LDA gives TiSi2O6 (space group C222) (ordered, space group C222, 33% unlike pairs) a ΔE relative to the C222 ordered structure (67% unlike pairs) of 10.79 meV atom⁻¹.